[PBEsol on rescaled r2SCAN geometries] ScAl in Pm3̄m, freestanding nanowire (growth direction [110], diameter 1.36 nm), 36 atoms/cell, cell formula Al₁₈Sc₁₈ (remark: this method missed its lab check on elements' work functions): work function = 3.54 eV
[DFT (r2SCAN)] amorphous In-Ga oxide (In:Ga = 1:1), O atom (bonded to 2 In and 1 Ga; 3.10 Å from the defect) at an O vacancy holding one H (charge +1; as H on metal; the missing O was bonded to 1 In and 2 Ga; nearest metals Ga at 1.6 Å, In at 2.2 Å, Ga at 2.8 Å, In at 3.4 Å and Ga at 3.6 Å) (remark: not checked against measurements; a learned potential made the glass; includes a lasting rearrangement of the glass; without the cell's charged background, about 0.2 eV higher per unit of positive charge; with the core hole its sign may differ): initial-state oxygen 1s core-electron binding energy minus its mean value in the film without defects = -0.34 eV, O 1s binding energy shift without final-state effects, relative to the same atom in the absence of the defect = -0.02 eV